PBE+D3(BJ) predicts that monoclinic Bi$_{3}$SbTe$_{6}$ (Pm) ((001) biaxial strain, ε = -1.5%) has a longest Bi–neighbour distance in the first coordination sphere of 3.238 Å and a relative change in the (001) interplanar spacing of 1.648 %. DFT (PBE) predicts that orthorhombic Bi$_{2}$ZnO$_{6}$ (Pmn2$_{1}$) (uniaxial strain ε = -1.2% along [010]) has a longest Bi–neighbour distance in the first coordination sphere of 2.213 Å and a strain averaged over the two transverse directions of 0.308 %. DFT (PBEsol) gives Ba2BiTaO6 (C2/m) (-1% biaxial strain in the (100) plane) a longest Bi–neighbour distance in the first coordination sphere of 2.360 Å and a relative change in the (100) interplanar spacing of 0.691 %. PBE+D3(BJ) predicts that demicheleite-(Br) (bismuth sulfobromide) ((010) biaxial strain, ε = +1%) has a longest Bi–neighbour distance in the first coordination sphere of 3.042 Å. DFT (PBE) predicts that monoclinic SnBi$_{2}$MgO$_{6}$ (Cm) (at 7.5 GPa) has a longest Bi–neighbour distance in the first coordination sphere of 2.526 Å and a change in cell volume of -8.000 %. PBE+D3(BJ) predicts that orthorhombic BiAgPCl (Pmn2$_{1}$) (uniaxial strain ε = +1.5% along [100]) has a longest Bi–neighbour distance in the first coordination sphere of 3.206 Å and a strain averaged over the two transverse directions of -0.495 %. DFT (PBEsol) predicts that orthorhombic BiZn (Pbca) ((001) biaxial strain, ε = -0.8%) has a longest Bi–neighbour distance in the first coordination sphere of 3.009 Å and a relative change in the (001) interplanar spacing of 0.759 %. rev-vdW-DF2 gives orthorhombic TaBiPb$_{2}$O$_{6}$ (Pmm2) (at 6 GPa) a longest Bi–neighbour distance in the first coordination sphere of 2.315 Å and a change in cell volume of -8.800 %. PBE+D3(BJ) gives monoclinic VBiSe$_{4}$ (Cm) (at 1 GPa) a longest Bi–neighbour distance in the first coordination sphere of 2.923 Å and a change in cell volume of -2.130 %. DFT (PBEsol) gives orthorhombic bismuth antimonate (BiSbO$_{4}$) (Cmmm) ((001) biaxial strain, ε = +1.6%) a longest Bi–neighbour distance in the first coordination sphere of 2.432 Å and a relative change in the (001) interplanar spacing of -1.104 %. PBE+D3(BJ) predicts that orthorhombic bismuth selenide (Bi$_{2}$Se$_{3}$) (Pnma) ((100) biaxial strain, ε = +1%) has a longest Bi–neighbour distance in the first coordination sphere of 3.415 Å and a relative change in the (100) interplanar spacing of -0.890 %. DFT (PBE) predicts that monoclinic BiNaO$_{2}$ (C2/c) (uniaxial strain ε = -1.5% along [001]) has a longest Bi–neighbour distance in the first coordination sphere of 2.374 Å and a strain averaged over the two transverse directions of 0.513 %. PBE+D3(BJ) predicts that AuBiH4 (Cmmm) has a longest Bi–neighbour distance in the first coordination sphere of 2.173 Å. PBE+D3(BJ) predicts that monoclinic BiSb$_{3}$Te$_{6}$ (Cm) ((100) biaxial strain, ε = -1.2%) has a longest Bi–neighbour distance in the first coordination sphere of 3.195 Å and a relative change in the (100) interplanar spacing of 1.343 %. DFT (PBEsol) predicts that monoclinic Bi$_{2}$Pd$_{3}$Se$_{2}$ (C2/m) ((010) biaxial strain, ε = +1%) has a longest Bi–neighbour distance in the first coordination sphere of 3.071 Å and a relative change in the (010) interplanar spacing of -1.013 %. DFT (PBE) predicts that Li2BiSbS4 (Pmma) has a longest Bi–neighbour distance in the first coordination sphere of 2.877 Å.